Simulation summary

| crystal | symmetry | theory | remark | result |
|---|---|---|---|---|
| AgBiHgI<sub>6</sub> | R3, no. 146 | r2SCAN+rVV10 | - | volume 37 Å³ per atom |
| Sr<sub>3</sub>Co(CN)<sub>3</sub> | P6<sub>3</sub>/m, no. 176 | HSE | - | computed least direct gap 2.03 eV |
| KSmCu<sub>2</sub>As<sub>2</sub> | P6<sub>3</sub>/mmc, no. 194 | HSE | 4f levels left out | computed band gap 0.0 eV |
| ThMo<sub>2</sub>Si<sub>2</sub>C | P4/mmm, no. 123 | r²SCAN | - | width of the hyperbolic range of photon energy 0.00 eV; chroma C* 8; lightness L* 76; redness a* 7; yellowness b* 4; least plasma energy over polarisations 3.81 eV |
| CaY<sub>2</sub>Te<sub>3</sub> | P6<sub>3</sub>/mmc, no. 194 | r2SCAN+rVV10 | - | share of sunlight that a flat surface absorbs 61 %; plasmonic quality −ε1/ε2 at 633 nm 0.00; reflectance at 633 nm 20 %; transmittance of daylight through a film 200 nm thick 4 %; contrast of the reflectance between polarisations at 633 nm 14 points |
| CdZn<sub>2</sub>PBr<sub>3</sub> | Pm, no. 6 | DD-RSH-CAM with spin-orbit coupling | - | computed band gap 3.4 eV |
| InZrSe<sub>2</sub> | P-3m1, no. 164 | r²SCAN | - | density 5.90 g/cm³; energy above competing phases 52 meV/atom; cohesive energy 4.42 eV/atom; states at Fermi level 0.40 per eV per atom |
| RuIrBe<sub>2</sub> | Fm-3m, no. 225 | r²SCAN | - | width of the hyperbolic range of photon energy 0.00 eV; chroma C* 23; lightness L* 95; redness a* -6; yellowness b* 22; least plasma energy over polarisations 9.95 eV |
| Sr2(BH4)I3 | P3m1 | r²SCAN | - | volume 26 Å³ per atom |
| RbAs<sub>4</sub>O<sub>6</sub>Br | P6/mmm, no. 191 | HSE | - | computed least direct gap 4.61 eV |
| calcium niobium oxynitride | I4cm, no. 108 | r²SCAN | - | volume 12 Å³ per atom |
| barium digermanide | Cmcm, no. 63 | r²SCAN | - | energy of formation -0.3 eV per atom |